First-principles data

When Pt in solid solution in tantalum nitride [P-62m, hexagonal] (rich limits set by the pure elements or spontaneous vacancies, ignoring other compounds) is calculated with PBEsol on r2SCAN geometries (remark: the same calculation in r2SCAN missed its lab check; may not be converged with the cell's size; this route is in doubt), the equilibrium activation energy of diffusion by Ta vacancies, from its most stable site (Ta-rich) is 6.63 eV and the equilibrium activation energy of diffusion by Ta vacancies, from its most stable site (N-rich) is 3.94 eV. We ran r²SCAN on K in solid solution in tantalum hemicarbide [P-3m1, trigonal] (rich limits set by the pure elements or spontaneous vacancies, ignoring other compounds) (remark: this method missed its lab check) and found that its equilibrium activation energy of diffusion by Ta vacancies, from its most stable site (Ta-rich) is 7.48 eV and its equilibrium activation energy of diffusion by Ta vacancies, from its most stable site (C-rich) is 6.38 eV.